Simulation summary

## Ru(0001), with a full layer of H in fcc hollows, C atom (in C10H31N5Ta, which has no bond to the surface; bonded to 3 H and N; one of 10 alike) of reacted Ta(NMe2)5 (turned into C10H31N5Ta (with H from the slab, with no bond to the surface)), coverage 0.99 per nm²
r2SCAN ΔSCF on r2SCAN+rVV10 geometries results
remark: its lab check passed, but had no case like this; other products may be lower; the hole is probably overscreened in this small cell; a charge-transfer final state, so the main line may lie higher
core-level C 1s binding energy (from the Fermi level, calibrated to one measured line): 286.67 eV

## clean (110) surface of molybdenum, C atom (in C2H6Al; bonded to 3 H and Al, and to Mo of the surface) of reacted AlMe2Cl (split into C2H6Al (on Mo) and Cl (on Mo)), surface concentration Γ = 0.89 nm⁻²
RPBE ΔSCF on r2SCAN+rVV10 geometries results
remark: its lab check passed, but had no case like this; other products may be lower
core-level C 1s binding energy (from the Fermi level, calibrated to one measured line): 283.45 eV

## α-cristobalite SiO2(101) slab with single (Q3) silanols at a coverage of 4.9 nm⁻², C atom (in C2HO3Ru; bonded to O and Ru; one of 2 alike) of the adsorbed product of the step O-Ru(C5H5)(CO)2* + H2O → O-Ru(OH)(CO)2* + CpH (earlier: RuCpEt(CO)2 binds at O-H and loses Et as C2H6), surface concentration Γ = 0.61 nm⁻²
PBEsol ΔSCF on r2SCAN+rVV10 geometries results
remark: its lab check passed, but had no case like this; the product may have lower forms; less sure, as electrons probably drifted into a level that the hole pulls down
core-level C 1s binding energy (from the vacuum level of the adsorbate-free surface, calibrated to one measured line): 293.86 eV

## clean α-Al2O3(0001) slab, C atom (in C4H10AlO; bonded to 3 H and C; one of 2 alike) of reacted AlMe2(OiPr) (split into C4H10AlO (on Al and O) and CH3 (on Al)), surface concentration Γ = 0.73 nm⁻²
r2SCAN ΔSCF on r2SCAN+rVV10 geometries results
remark: its lab check passed, but had no case like this; other products may be lower
core-level C 1s binding energy (from the vacuum level of the adsorbate-free surface, calibrated to one measured line): 290.09 eV